gaseous TaCl3 was studied in ωB97M-V//PBE0-D3(BJ) (remark: spin-contaminated; a ground state's spin is unsure), where its energy of the triplet relative to the broken-symmetry singlet equals 8.2 kJ/mol.